| Formula | Space group | Theory | Near-Fermi-level density of states (DOS, window half-width ≈ 0.2 eV) [states/eV per atom] |
|---|---|---|---|
| Mg3Ir2RhGa3 | P-62m | SG4 | 0.375 |